HfSnSe2Te2, free-standing 2D crystal, +4% uniaxial strain in its plane, at right angles to a shortest lattice vector / PET-OMat-S (machine-learned potential) / strain energy: 3.030 meV/atom / in-plane uniaxial stress (+ tensile, − compressive): 0.451 N/m
In3ScAl2N6 (space group P31m), -2.4% uniaxial strain along [11-20] / AM05 / directionally averaged hole effective mass (harmonic mean): 0.505 m_0 / strain energy: 4.027 meV/atom / applied uniaxial stress (σ > 0 for tension): -3.903 GPa